Simulation summary

uncoated AlN(10-10) substrate, ordered monolayer of the carboxylic acid C13H26O2 (R-COOH → RCOO* + H*, R = dodecyl, H* on a surface anion), molecular coverage 2.59 nm⁻², 2 per periodic cell by rev-vdW-DF2 (remark: this kind of calculation missed its lab check) -> molecular layer thickness, taken as the vertical distance from the uncoated surface's top atom to the layer's top atom, H not counted 9.4 Å
clean Ru(0001), ordered monolayer of the phosphonic acid C6H2F5O3P (R-PO(OH)2 → RPO3H* + ½ H2, R = pentafluorophenyl), molecular coverage 3.97 nm⁻², 2 per periodic cell by rev-vdW-DF2 (remark: this kind of calculation missed its lab check) -> molecular layer thickness, taken as the vertical distance from the uncoated surface's top atom to the layer's top atom, H not counted 8.6 Å
Si(111), with one OH on each top Si atom, ordered monolayer of the aminosilane C10H17NSi (O-H* + R-SiMe2(NMe2) → O-SiMe2R* + HNMe2, R = phenyl), 2.23 molecules per nm², 2 per cell by rev-vdW-DF2 (remark: this kind of calculation missed its lab check) -> molecular layer thickness, taken as the vertical distance from the uncoated surface's top atom to the layer's top atom, H not counted 4.6 Å
hydroxylated m-ZrO<sub>2</sub> (-111) facet with 4.5 bridging OH groups per nm², ordered monolayer of the silanetriol C12H28O3Si (O-H* + R-Si(OH)3 → O-Si(OH)2R* + H2O, R = dodecyl), molecular coverage 4.51 nm⁻², 2 per periodic cell by rev-vdW-DF2 (remark: this kind of calculation missed its lab check; the silanes aren't cross-linked; includes a rearrangement of the surface) -> molecular layer thickness, taken as the vertical distance from the uncoated surface's top atom to the layer's top atom, H not counted 13.6 Å
pristine (10-10) surface of wurtzite ZnO, ordered monolayer of the amine C8H19N (R-NH2 → RNH2*, R = octyl), molecular coverage 4.47 nm⁻², 3 per periodic cell by rev-vdW-DF2 (remark: this kind of calculation missed its lab check) -> molecular layer thickness, taken as the vertical distance from the uncoated surface's top atom to the layer's top atom, H not counted 9.2 Å
clean Cu(100), ordered monolayer of the alkyne C8H6 (R-C≡CH → RCC* + ½ H2, R = phenyl), molecular coverage 4.51 nm⁻², 2 per periodic cell by rev-vdW-DF2 (remark: this kind of calculation missed its lab check) -> molecular layer thickness, taken as the vertical distance from the uncoated surface's top atom to the layer's top atom, H not counted 5.7 Å
bare rutile GeO2(110), ordered monolayer of the phosphonic acid C12H27O3P (R-PO(OH)2 → RPO3H* + H*, R = dodecyl, H* on a surface anion), 3.74 molecules per nm², 2 per cell by rev-vdW-DF2 (remark: this kind of calculation missed its lab check; sensitive to the slab's thickness) -> molecular layer thickness, taken as the vertical distance from the uncoated surface's top atom to the layer's top atom, H not counted 11.8 Å
clean W(110), ordered monolayer of the thiol C6HF5S (R-SH → RS* + ½ H2, R = pentafluorophenyl), molecular coverage 3.54 nm⁻², 2 per periodic cell by rev-vdW-DF2 (remark: this kind of calculation missed its lab check; a packing with broken molecules is lower, so the layer may not last) -> molecular layer thickness, taken as the vertical distance from the uncoated surface's top atom to the layer's top atom, H not counted 7.3 Å
bare tetragonal SrTiO3(001), TiO2-ended, ordered monolayer of the phosphonic acid C12H27O3P (R-PO(OH)2 → RPO3H* + H*, R = dodecyl, H* on a surface anion), molecular coverage 3.3 nm⁻², 1 per periodic cell by rev-vdW-DF2 (remark: this kind of calculation missed its lab check) -> molecular layer thickness, taken as the vertical distance from the uncoated surface's top atom to the layer's top atom, H not counted 11.8 Å
4H-SiC(0001), with one OH on each top Si atom, ordered monolayer of the aminosilane C10H12F5NSi (O-H* + R-SiMe2(NMe2) → O-SiMe2R* + HNMe2, R = pentafluorophenyl), molecular coverage 2.44 nm⁻², 1 per periodic cell by rev-vdW-DF2 (remark: this kind of calculation missed its lab check; on the hexagonally stacked one of this polytype's two terraces) -> molecular layer thickness, taken as the vertical distance from the uncoated surface's top atom to the layer's top atom, H not counted 6.1 Å
clean Ag(111), ordered monolayer of the carboxylic acid C3H6O2 (R-COOH → RCOO* + ½ H2, R = ethyl), molecular coverage 4.63 nm⁻², 1 per periodic cell by rev-vdW-DF2 (remark: this kind of calculation missed its lab check) -> molecular layer thickness, taken as the vertical distance from the uncoated surface's top atom to the layer's top atom, H not counted 4.2 Å
clean Ir(111), ordered monolayer of the sulfonic acid C4H10O3S (R-SO3H → RSO3* + ½ H2, R = butyl), molecular coverage 4.49 nm⁻², 2 per periodic cell by rev-vdW-DF2 (remark: this kind of calculation missed its lab check) -> molecular layer thickness, taken as the vertical distance from the uncoated surface's top atom to the layer's top atom, H not counted 7.3 Å
hydroxyl-covered (0001) plane of α-phase Al<sub>2</sub>O<sub>3</sub> with 15.3 × 10¹⁴ bridging OH groups per cm², ordered monolayer of the aminosilane C15H33NSi (O-H* + R-SiMe2(NMe2) → O-SiMe2R* + HNMe2, R = undec-10-enyl), molecular coverage 2.56 nm⁻², 2 per periodic cell by rev-vdW-DF2 (remark: this kind of calculation missed its lab check) -> molecular layer thickness, taken as the vertical distance from the uncoated surface's top atom to the layer's top atom, H not counted 10.0 Å
uncoated RuAl(110) substrate, ordered monolayer of the thiol C6HF5S (R-SH → RS* + ½ H2, R = pentafluorophenyl), molecular coverage 3.99 nm⁻², 2 per periodic cell by rev-vdW-DF2 (remark: this kind of calculation missed its lab check; r2SCAN+rVV10's magnetism here may be an artefact; a packing with broken molecules is lower, so the layer may not last) -> molecular layer thickness, taken as the vertical distance from the uncoated surface's top atom to the layer's top atom, H not counted 7.0 Å
clean Al(111), ordered monolayer of the sulfonic acid C4H10O3S (R-SO3H → RSO3* + ½ H2, R = butyl), molecular coverage 3.63 nm⁻², 1 per periodic cell by rev-vdW-DF2 (remark: this kind of calculation missed its lab check) -> molecular layer thickness, taken as the vertical distance from the uncoated surface's top atom to the layer's top atom, H not counted 7.0 Å
bare rutile TiO2(110), ordered monolayer of the thiol C11H25NS (R-SH → RS* + H*, R = 11-aminoundecyl, H* on a surface anion), 3.49 molecules per nm², 2 per cell by rev-vdW-DF2 (remark: this kind of calculation missed its lab check; sensitive to the slab's thickness; protons moved, so the layer isn't quite the equation's product) -> molecular layer thickness, taken as the vertical distance from the uncoated surface's top atom to the layer's top atom, H not counted 9.9 Å
uncoated MgO(100) substrate, ordered monolayer of the amine C8H19N (R-NH2 → RNH2*, R = octyl), molecular coverage 3.79 nm⁻², 1 per periodic cell by rev-vdW-DF2 (remark: this kind of calculation missed its lab check) -> molecular layer thickness, taken as the vertical distance from the uncoated surface's top atom to the layer's top atom, H not counted 8.9 Å
bare TiC(100), ordered monolayer of the phosphonic acid C4H11O3P (R-PO(OH)2 → RPO3H* + ½ H2, R = butyl), 3.57 molecules per nm², 1 per cell by rev-vdW-DF2 (remark: this kind of calculation missed its lab check) -> molecular layer thickness, taken as the vertical distance from the uncoated surface's top atom to the layer's top atom, H not counted 5.9 Å
uncoated NiAl(110) substrate, ordered monolayer of the phosphonic acid C8H19O3P (R-PO(OH)2 → RPO3* + H2, R = octyl), molecular coverage 4.33 nm⁻², 1 per periodic cell by rev-vdW-DF2 (remark: this kind of calculation missed its lab check) -> molecular layer thickness, taken as the vertical distance from the uncoated surface's top atom to the layer's top atom, H not counted 10.4 Å